LAK on r2SCAN geometries predicts that an In atom (with a share of the trapped electrons; neighbours O at 2.05, 2.16, 2.27 and 2.29 Å; nearest metal Ga at 2.57 Å; 3.15 Å from the defect) at interstitial H (charge -1; as a hydroxyl; nearest metals Ga at 2.3 Å, Zn at 2.5 Å, Zn at 2.8 Å, Ga at 2.9 Å and In at 2.9 Å) in amorphous In-Ga-Zn-O (In:Ga:Zn = 2:3:1) (remark: such values missed their lab check, which had only other elements; a learned potential made the glass; it may ionize in a larger cell; metals trap two of the electrons, and in HSE06 such forms are almost never as stable as charge +1) has a C_Q(¹¹⁵In) of -408 MHz and an asymmetry parameter η of the electric field gradient tensor of 0.34. PBEsol on HSE06 geometries gives a zinc substitutional on lanthanum (Zn_La) in hexagonal lanthanum sesquioxide (P-3m1) (charge +2, spin 3/2, about C3v symmetry, nucleus: La with 7 O at 2.35 to 2.80 Å, 2.77 Å from the atom with the most spin, mean of 6 alike) (remark: a lower, rearranged state exists; the ground state is unsure) a ∫(ρ↑ − ρ↓) dV over the atom's Voronoi cell of -0.005 electrons. r²SCAN predicts that an O atom (bonded to 1 In, 1 Ga and 1 Zn; 2.71 Å from the defect) at an O vacancy holding one H (charge -1; as H on metal; the missing O was bonded to 2 In, 1 Ga and 1 Zn; nearest metals In at 1.7 Å, Ga at 2.0 Å, In at 2.4 Å, Zn at 2.7 Å and Zn at 3.4 Å) in amorphous InGaZnO4 with a low mass density of 4.75 g cm⁻³ (remark: not checked against measurements; a learned potential made the glass; it may ionize in a larger cell; metals trap two of the electrons, and in HSE06 such forms are almost never as stable as charge +1; without the cell's charged background, about 0.2 eV higher per unit of positive charge; with the core hole its sign may differ) has an initial-state ΔBE(O 1s) vs. the O mean in the defect-free film of -0.37 eV and a defect-induced initial-state shift in the O 1s binding energy of the same atom of -0.01 eV. HSE06 on r2SCAN geometries gives an In atom (neighbours O at 2.04, 2.09, 2.13, 2.13 and 2.39 Å; nearest metal Ga at 3.12 Å; 2.67 Å from the defect) at an O vacancy (charge +2; the missing O was bonded to 1 In and 2 Ga; nearest metals Ga at 2.5 Å, In at 2.7 Å, In at 3.4 Å, Ga at 3.6 Å and Ga at 3.7 Å) in amorphous InGaO_x (In/Ga = 1/5) (remark: such values missed their lab check, which had only other elements; a learned potential made the glass; includes a lasting rearrangement of the glass) a C_Q(¹¹⁵In) of -256 MHz and an asymmetry parameter η of the electric field gradient tensor of 0.60. r2SCAN+rVV10 gives Sr/Ta co-substituted Pca2₁ Hf0.5Zr0.5O2 (Sr on 3.12% of cation sites, Ta on 6.25% of cation sites) (0 GPa, Zr15Hf14Ta2SrO64 quasirandom supercell, single configuration) (remark: not checked against measurements) an a lattice parameter of 5.260 Å, a b-axis lattice constant of 5.047 Å and a lattice constant c of 5.073 Å. RPBE//rev-vdW-DF2 predicts that CHCHCHCHCCH(a) → CHCCHCHCHC(a) + H(a) on the Cu(111) facet (remark: not checked against measurements) has a ΔE_r (each adsorbed species calculated separately) of -0.30 eV. rev-vdW-DF2 predicts that the reaction CH2CH(CH)O* → CH2CHO* + CH* on Pt(111) (remark: not checked against measurements) has a ΔE_r (each adsorbed species calculated separately) of -1.22 eV. r2SCAN+rVV10 predicts that WCl5 on bare tetragonal rutile SnO2(110) (intact molecule, surface coverage 0.78 nm^-2) (remark: the gap nearly closes, so it's sensitive to the cell and method; at best metastable, as a reacted form is lower in r2SCAN+rVV10) has an adsorbate net charge from Bader analysis of 0.25 e, a shift in the local vacuum level above the surface upon adsorption of -0.50 eV and a size of the Hirshfeld-partitioned spin moment on the adsorbed species of 0.38 Bohr magnetons. HSE06-D3(BJ)//r2SCAN+rVV10 with a ωB97M-V cluster correction gives the reaction N-H* + SiMe4 → N-SiMe3* + CH4 (first ligand exchange) on NH2/NH-terminated β-Si3N4(0001) (6.0 and 6.0 nm⁻², respectively) (1.50 nm² supercell) (remark: not checked against measurements) an adsorption energy E_ads of the reactant (negative = exothermic) of -0.46 eV, an E_rxn (non-interacting reactants to non-interacting products) of -1.08 eV, an energy of the adsorbed products relative to the separated reactants, prior to desorption of -1.22 eV and an energy cost of releasing the product molecule from the surface into the gas phase of 0.15 eV. HSE06 gives the chlorine interstitial (Cl_i) in polar orthorhombic zirconium(IV) oxide a closest chlorine–zirconium distance, charge state -3 of 2.41 Å and a closest chlorine–zirconium distance, charge state -4 of 2.43 Å. ωB97M-V/C-PCM//B3LYP-D4 predicts that the aqueous cleavage of the Si-N bond of Si(NHSiH3)2(OH)-NHSiH3 (a cluster model of silicon nitride) by the HO2⁻ anion with its O-O bond intact (3 additional explicit H₂O, etchant at 1 mol L⁻¹, associative reaction path) (remark: this method missed its lab check; the change with temperature is unreliable; ωB97M-V's Si-N barriers are far below those from measured etch rates) has a common logarithm of the transition-state theory (TST) rate per bond per second in 1 molar etchant at 80 °C of 3.9. harmonic transition-state theory on rev-vdW-DF2 gives the reaction MoBr4* → MoBr3* + Br* on Si-terminated tetragonal MoSi2(112) precovered with 8.1 Cl per nm² (1.24 nm² cell) (remark: this method missed its lab check on clean surfaces' barriers; the surface itself rearranges; the layer has a lower arrangement that the search missed; the saddle has no imaginary mode on a rigid slab; the layer rearranges into a higher form than its reference, and a lower one may exist; may include a further rebuilding of the surface; may be too fast, as any rise to the separated fragments isn't counted) a log10 k_f(200 °C) in s⁻¹ of -2.3, a log10 k_f(300 °C) in s⁻¹ of -0.1 and a log10 k_f(400 °C) in s⁻¹ of 1.4. HSE06 gives the titanium interstitial (Ti_i) in ordered Hf0.5Zr0.5O2 (Cmmm) (remark: a lower state may be missing; less sure for a partly filled d or f shell; a charge may not be stable; the host's gap may be too narrow; this method missed its lab check) a (0/1+) thermodynamic transition level below the conduction band edge of 0.42 eV and a (1−/0) thermodynamic transition level below the conduction band edge of 0.35 eV. rev-vdW-DF2//r2SCAN+rVV10 gives the reaction O-Sc(C5H5)2* + O3 → O-Sc(C5H5)(C5H5O3)* (oxidant's insertion; following O-H* + ScCp3 → O-Sc(C5H5)2* + CpH; the grafted Sc is bonded to one O and one OH of the surface) on α-cristobalite SiO2(101) with 4.9 single Si-OH groups per nm² (1.63 nm² surface cell) (remark: not checked against measurements; one determinant describes ozone poorly) a barrier height referenced to the adsorbed state of 0.23 eV, a transition-state energy relative to the separated reactants of -0.43 eV and a backward reaction barrier of 0.61 eV. harmonic transition-state theory on rev-vdW-DF2 predicts that the reaction AlH(Me-amd)* → Al(Me-amd)* + H* on Al/Cu-terminated η2-CuAl(001) (axes b < c < a) (Me-amd: N,N'-dimethylacetamidinate) (remark: this method missed its lab check on barriers; the barrier may be too low, as DFT didn't follow the whole path) has a log10 k_f(200 °C) in s⁻¹ of 0.6, a log10 k_f(300 °C) in s⁻¹ of 3.2, a log10 k_f(400 °C) in s⁻¹ of 5.0 and a 300 °C reverse rate constant per site at unit coverages, log10(k/s⁻¹) of 8.9. rev-vdW-DF2 predicts that the reaction SiH2Cl2* → SiHCl2* + H* on Si-terminated MnP-type RhSi(011) (axes b < a < c) precovered with 8.8 Cl per nm² (surface cell area 1.58 nm²) has a r(Si···H) of the scissile bond in the transition structure of 1.63 Å, a magnitude of the imaginary frequency at the transition state in the rigid-slab approximation of 100 1/cm, a net adsorbate charge at the transition state from Bader analysis of 0.06 e and a ZPE(TS) − ZPE(reactant state) of -0.03 eV.